Simulation summary

ZnGaGeN3 [Cc], (110) surface plane by r2SCAN+rVV10 (remark: may be polar) → surface energy 2.12 J/m2
Na2Pt8P [Amm2], (051) surface plane by r2SCAN → surface energy 1.38 J/m2
Ga5Al3GeO14 [R3], (01-12) surface plane by r2SCAN (remark: may be polar) → surface energy 1.65 J/m2
Mg17Sb4Te11 [Imm2], (352) surface by r2SCAN+rVV10 → surface energy 0.51 J/m2
Sm4Re3Al5 [C2221], (100) surface plane by r2SCAN → surface energy 1.40 J/m2
Ba3In(BO3)3 [R-3], (3-2-12) surface plane by r2SCAN → surface energy 0.86 J/m2
Tl3Sb3O11 [R-3], (10-11) surface plane by r2SCAN → surface energy 0.81 J/m2
NaTi2TaN4 [R3m], (01-18) surface plane by r2SCAN → surface energy 1.14 J/m2
Hf5As4 [P-3m1], (01-11) surface plane by r2SCAN → surface energy 1.21 J/m2
CaLa2Y2W2O12 [C2/m], (001) surface plane by r2SCAN → surface energy 1.20 J/m2
Zr2Ga [P63/mmc], (10-12) surface by r2SCAN → surface energy 1.84 J/m2
Nb2VTe4 [C2/m], (101) surface plane by r2SCAN → surface energy 0.23 J/m2
Zn2InNbN4 [I-42m], (001) surface by r2SCAN+rVV10 → surface energy 1.88 J/m2
K19BaO(CN2)8F3 [Cm], (001) surface plane by r2SCAN+rVV10 → surface energy 0.35 J/m2
orthorhombic MnP, (011) surface plane by r2SCAN → surface energy 1.33 J/m2
SrPdSi [P213], (210) surface plane by r2SCAN → surface energy 1.06 J/m2